ordered KCl0.5Br0.5 [R-3m], (10-10) surface, 6.4 Å thick layer | DFT-LDA | surface energy 0.36 J/m²